Calculations on Sn3S2Te4 [P3m1, #156] (under uniaxial strain of +4.5% in the [11-20] direction, other dimensions fixed) with rev-vdW-DF2 (remark: doubtful) yield an energy relative to the unstrained cell of 9.499 meV/atom. Calculations on TiPtAl2 [P4/mmm] with r2SCAN meta-GGA yield a lattice constant a of 2.908 Å, a lattice constant c of 7.201 Å, a density of 8.099 g/cm³ and a mean distance to the nearest neighbour of 2.690 Å.